Calculated properties

r²SCAN gives Sc$_{5}$Zn$_{2}$Sb (scandium zinc antimonide) in I4/mcm, No. 140 an interband imaginary permittivity ε″ at 0.5 eV of 64, an interband imaginary permittivity ε″ at 0.75 eV of 47, an interband imaginary permittivity ε″ at 1 eV of 45, an interband imaginary permittivity ε″ at 1.25 eV of 27, an interband imaginary permittivity ε″ at 1.5 eV of 19 and an interband imaginary permittivity ε″ at 2 eV of 11. r²SCAN gives Sc6CoAs2 in P-62m an interband imaginary permittivity ε″ at 0.5 eV of 40, an interband imaginary permittivity ε″ at 0.75 eV of 29, an interband imaginary permittivity ε″ at 1 eV of 23, an interband imaginary permittivity ε″ at 1.25 eV of 21, an interband imaginary permittivity ε″ at 1.5 eV of 20 and an interband imaginary permittivity ε″ at 2 eV of 16. r²SCAN predicts that Ca$_{3}$Cu$_{8}$Ga intermetallic in R3m, No. 160 has an interband imaginary permittivity ε″ at 0.5 eV of 117, an interband imaginary permittivity ε″ at 0.75 eV of 89, an interband imaginary permittivity ε″ at 1 eV of 47, an interband imaginary permittivity ε″ at 1.25 eV of 29, an interband imaginary permittivity ε″ at 1.5 eV of 17 and an interband imaginary permittivity ε″ at 2 eV of 14. r²SCAN predicts that La$_{4}$Rh$_{3}$Si (lanthanum rhodium silicide) in Pmm2, No. 25 has an interband imaginary permittivity ε″ at 0.5 eV of 50, an interband imaginary permittivity ε″ at 0.75 eV of 44, an interband imaginary permittivity ε″ at 1 eV of 35, an interband imaginary permittivity ε″ at 1.25 eV of 30, an interband imaginary permittivity ε″ at 1.5 eV of 27 and an interband imaginary permittivity ε″ at 2 eV of 24. r²SCAN gives YZnAlGe2 in P3m1 an interband imaginary permittivity ε″ at 3 eV of 23 and an interband imaginary permittivity ε″ at 5 eV of 12. r²SCAN predicts that Sc$_{2}$RuCuGa$_{4}$ intermetallic in Amm2, No. 38 has an interband imaginary permittivity ε″ at 0.5 eV of 50, an interband imaginary permittivity ε″ at 0.75 eV of 36, an interband imaginary permittivity ε″ at 1 eV of 26, an interband imaginary permittivity ε″ at 1.25 eV of 29, an interband imaginary permittivity ε″ at 1.5 eV of 23 and an interband imaginary permittivity ε″ at 2 eV of 21. r²SCAN gives Mg$_{4}$RhPt$_{2}$ intermetallic in R-3m, No. 166 an interband imaginary permittivity ε″ at 0.5 eV of 97, an interband imaginary permittivity ε″ at 0.75 eV of 68, an interband imaginary permittivity ε″ at 1 eV of 40, an interband imaginary permittivity ε″ at 1.25 eV of 26, an interband imaginary permittivity ε″ at 1.5 eV of 22 and an interband imaginary permittivity ε″ at 2 eV of 17. r²SCAN gives RbPtSi (rubidium platinum silicide) in Cmce, No. 64 an interband imaginary permittivity ε″ at 3 eV of 4.0 and an interband imaginary permittivity ε″ at 5 eV of 2.4. r²SCAN gives HfZrPt$_{2}$ intermetallic in Amm2, No. 38 an interband imaginary permittivity ε″ at 0.5 eV of 56, an interband imaginary permittivity ε″ at 0.75 eV of 51, an interband imaginary permittivity ε″ at 1 eV of 46, an interband imaginary permittivity ε″ at 1.25 eV of 31, an interband imaginary permittivity ε″ at 1.5 eV of 23 and an interband imaginary permittivity ε″ at 2 eV of 18. r²SCAN gives Hf$_{2}$RhPt$_{5}$ intermetallic in Pbam, No. 55 an interband imaginary permittivity ε″ at 3 eV of 30 and an interband imaginary permittivity ε″ at 5 eV of 11. r²SCAN gives RhSi4 in P3121 an interband imaginary permittivity ε″ at 3 eV of 25 and an interband imaginary permittivity ε″ at 5 eV of 14. r²SCAN predicts that RhSn intermetallic in P2$_{1}$3, No. 198 has an interband imaginary permittivity ε″ at 0.5 eV of 20, an interband imaginary permittivity ε″ at 0.75 eV of 50, an interband imaginary permittivity ε″ at 1 eV of 29, an interband imaginary permittivity ε″ at 1.25 eV of 16, an interband imaginary permittivity ε″ at 1.5 eV of 17 and an interband imaginary permittivity ε″ at 2 eV of 22. r²SCAN predicts that Mo$_{2}$CoRh intermetallic in Pmmm, No. 47 has an interband imaginary permittivity ε″ at 0.5 eV of 84, an interband imaginary permittivity ε″ at 0.75 eV of 87, an interband imaginary permittivity ε″ at 1 eV of 69, an interband imaginary permittivity ε″ at 1.25 eV of 53, an interband imaginary permittivity ε″ at 1.5 eV of 51 and an interband imaginary permittivity ε″ at 2 eV of 39. r²SCAN gives MgPt$_{2}$AuO$_{6}$ (magnesium platinum gold oxide) in Cmmm, No. 65 an interband imaginary permittivity ε″ at 3 eV of 5.9 and an interband imaginary permittivity ε″ at 5 eV of 9.3. r²SCAN gives TiV$_{2}$B$_{6}$ (titanium vanadium boride) in P6/mmm, No. 191 an interband imaginary permittivity ε″ at 0.5 eV of 46, an interband imaginary permittivity ε″ at 0.75 eV of 36, an interband imaginary permittivity ε″ at 1 eV of 38, an interband imaginary permittivity ε″ at 1.25 eV of 30, an interband imaginary permittivity ε″ at 1.5 eV of 21 and an interband imaginary permittivity ε″ at 2 eV of 18. r²SCAN+rVV10 gives Y$_{6}$AgTe$_{3}$Se$_{2}$ in C2/m, No. 12 an interband imaginary permittivity ε″ at 3 eV of 4.3 and an interband imaginary permittivity ε″ at 5 eV of 7.9.